According to ωB97X-D3(BJ), the product complex for the gas-phase ligand-exchange reaction RuOF4 + Zn(C2H5)2 → RuO(C2H5)F3 + Zn(C2H5)F (calculated as a singlet) has a Zn-F internuclear distance for the bond formed in going from reactants to products of 2.02 Å and a Mayer bond order for the zinc–fluorine bond established in the course of the reaction of 0.28.